{"compound": "H2O2 adsorbed on α-cristobalite SiO2(101) with 4.9 F per nm²", "system": "coverage 0.61 per nm², intact", "method": "r²SCAN+rVV10", "d_min(O_ads···Si_surf), nonbonded [angstrom]": 3.03, "largest adsorption-induced change in O-O bond length [angstrom]": -0.003, "largest Δr(O–H) upon adsorption [angstrom]": 0.003}